Simulation summary

La4N3 (Pm-3m, cubic) by r²SCAN => volume 20.9 Å³/atom
Hf4CN3 (I4/mmm, tetragonal) by GGA-PBEsol => volume 11.6 Å³/atom
CeIrPt4Si (P4/mmm, tetragonal) by r²SCAN => volume 16.6 Å³/atom
Ti2CTe2 (P-3m1, trigonal) by r²SCAN+rVV10 => volume 18.9 Å³/atom